We ran LAK on r²SCAN geometries on an O atom (bonded to 2 In, 1 Ga and 1 Zn; 3.85 Å from the defect) at interstitial H (charge -1; as H on metal; nearest metals Zn at 1.7 Å, Ga at 1.7 Å, Zn at 2.9 Å, Zn at 3.0 Å and In at 3.3 Å) in amorphous In-Ga-Zn-O (In:Ga:Zn = 1:1:2) (remark: such values missed their lab check; a learned potential made the glass; usually not the lowest form at this charge; includes a lasting rearrangement of the glass) and found that its ¹⁷O QCC (C_Q) is 2.83 MHz. When an O atom (bonded to 1 In and 3 Zn at 1.97 to 2.34 Å) in amorphous In-Ga-Zn-O (In:Ga:Zn = 2:3:1) (no defects, quench #2) is calculated with DFT (r2SCAN) (remark: such values missed their lab check; a learned potential made the glass), the ¹⁷O QCC (C_Q) is -3.01 MHz and the asymmetry parameter η of the electric field gradient tensor is 0.43. We ran HSE06 on r²SCAN geometries on an O atom (bonded to 3 In and 1 Zn; 3.85 Å from the defect) at interstitial H (charge -1; as a hydroxyl; nearest metals In at 2.6 Å, In at 2.6 Å, In at 3.2 Å, Ga at 3.3 Å and Zn at 3.7 Å) in amorphous In-Ga-Zn-O (In:Ga:Zn = 3:1:1) (remark: such values missed their lab check; a learned potential made the glass; metals trap two of the electrons, and in HSE06 such forms are almost never as stable as charge +1) and found that its ¹⁷O QCC (C_Q) is 2.78 MHz. We ran LAK on r²SCAN geometries on an O atom (bonded to 1 In, 2 Ga and 1 Zn at 1.94 to 2.23 Å) in low-density amorphous structure of InGaZnO4 at 5.53 grams per cubic centimetre (no defects, quench #2) (remark: such values missed their lab check; a learned potential made the glass) and found that its ¹⁷O QCC (C_Q) is -2.96 MHz. When an O atom (bonded to 2 In and 1 Ga at 1.89 to 2.19 Å) in amorphous ternary oxide containing indium and gallium in a mole ratio of 3 to 1 (no defects, quench #4) is calculated with DFT (r2SCAN) (remark: such values missed their lab check; a learned potential made the glass), the ¹⁷O QCC (C_Q) is 2.57 MHz and the asymmetry parameter η of the electric field gradient tensor is 0.29. When an O atom (bonded to 3 In and 1 Zn; 3.22 Å from the defect) at an O vacancy (charge 0; the missing O was bonded to 2 In and 1 Ga; nearest metals In at 1.5 Å, In at 1.6 Å, Ga at 2.9 Å, Ga at 3.1 Å and In at 3.4 Å) in amorphous In-Ga-Zn-O (In:Ga:Zn = 3:1:2) is calculated with HSE06 on r²SCAN geometries (remark: such values missed their lab check; a learned potential made the glass; it may ionize in a larger cell; includes a lasting rearrangement of the glass), the ¹⁷O QCC (C_Q) is -2.07 MHz. When an O atom (bonded to 2 In and 2 Zn; 3.07 Å from the defect) at an O vacancy holding two H (charge +2; as one H on metal and a hydroxyl; the missing O was bonded to 1 In and 3 Zn; nearest metals Zn at 2.0 Å, Zn at 2.3 Å, Zn at 2.4 Å, In at 2.4 Å and Zn at 3.2 Å) in amorphous ternary oxide containing indium and zinc in a mole ratio of 1 to 3 is calculated with HSE06 on r²SCAN geometries (remark: such values missed their lab check; a learned potential made the glass; the sign means little, as η is near 1), the ¹⁷O QCC (C_Q) is 3.70 MHz. We ran DFT (r2SCAN) on an O atom (bonded to 1 In and 2 Zn; 1.73 Å from the defect) at interstitial H (charge -1; as a hydroxyl; nearest metals Zn at 2.6 Å, In at 2.7 Å, In at 2.7 Å, In at 2.8 Å and Zn at 3.0 Å) in amorphous In-Ga-Zn-O (In:Ga:Zn = 2:1:2) (remark: such values missed their lab check; a learned potential made the glass; metals trap two of the electrons, and in HSE06 such forms are almost never as stable as charge +1; includes a lasting rearrangement of the glass; the sign means little, as η is near 1) and found that its ¹⁷O QCC (C_Q) is 3.21 MHz and its asymmetry parameter η of the electric field gradient tensor is 0.99. We ran LAK on r²SCAN geometries on an O atom (bonded to 2 In, 1 Ga and 1 Zn; 2.57 Å from the defect) at interstitial H (charge -1; as a hydroxyl; nearest metals Ga at 2.4 Å, Zn at 2.5 Å, Zn at 2.5 Å, Zn at 2.7 Å and Ga at 2.7 Å) in amorphous In-Ga-Zn-O (In:Ga:Zn = 1:3:2) (remark: such values missed their lab check; a learned potential made the glass; metals trap two of the electrons, and in HSE06 such forms are almost never as stable as charge +1; includes a lasting rearrangement of the glass) and found that its ¹⁷O QCC (C_Q) is -4.00 MHz. When an O atom (bonded to 2 In and 1 Ga; 3.85 Å from the defect) at interstitial H (charge +1; as a hydroxyl; nearest metals Ga at 2.3 Å, Ga at 2.5 Å, Zn at 2.6 Å, In at 2.7 Å and Zn at 3.2 Å) in amorphous In-Ga-Zn oxide (In:Ga:Zn = 2:2:1) is calculated with HSE06 on r²SCAN geometries (remark: such values missed their lab check; a learned potential made the glass), the ¹⁷O QCC (C_Q) is 3.84 MHz. We ran LAK on r²SCAN geometries on an O atom (bonded to 2 In and 1 Ga; 3.67 Å from the defect) at an O vacancy (charge +2; the missing O was bonded to 1 In and 2 Ga; nearest metals Ga at 2.1 Å, In at 2.4 Å, Ga at 2.5 Å, Ga at 3.2 Å and Ga at 3.4 Å) in amorphous In-Ga-Zn-O (In:Ga:Zn = 1:2:1) (remark: such values missed their lab check; a learned potential made the glass) and found that its ¹⁷O QCC (C_Q) is 3.50 MHz. When an O atom (bonded to 2 In and 1 Ga; 3.93 Å from the defect) at interstitial H (charge -1; as a hydroxyl; nearest metals In at 2.8 Å, In at 2.8 Å, In at 2.9 Å, In at 3.0 Å and In at 3.1 Å) in amorphous In-Ga-Zn-O (In:Ga:Zn = 2:1:1) is calculated with LAK on r²SCAN geometries (remark: such values missed their lab check; a learned potential made the glass; it may ionize in a larger cell; metals trap two of the electrons, and in HSE06 such forms are almost never as stable as charge +1; includes a lasting rearrangement of the glass), the ¹⁷O QCC (C_Q) is 5.80 MHz.